Computed values

Formula, Space group, Case, Method, Remark, Heat of solution of Mo from bulk molybdenum [eV]
cubic TaC, Fm-3m, Mo_{i}, r²SCAN, not checked against measurements, 10.80